crystal	space group	functional	formation energy per atom [eV per atom]
Na3MnSc2Se6	C2/m	DFT-r2SCAN	-1.54
Cs2CdI3Cl	Immm	r2SCAN+rVV10	-1.50
P3-type NaVS₂	-	DFT-r2SCAN	-1.31
Ce(CN₂)Br	No. 11	DFT-r2SCAN	-1.26
K₂U₂SnSe₆	No. 12	r2SCAN+rVV10	-1.37
C₂H₂Cs₂N₁₀	No. 19	r2SCAN+rVV10	-0.11
YAuGa₃	No. 107	DFT-r2SCAN	-0.61
Ni₅CuGa₃	No. 193	DFT-r2SCAN	-0.29
Y2NiIr3P4	P-4m2	DFT-r2SCAN	-1.06
SrMg₂Si	No. 129	DFT-r2SCAN	-0.29
Tl4InI5	I4/m	r2SCAN+rVV10	-0.66
Ca₃Pd₂Au₇	No. 166	DFT-r2SCAN	-0.60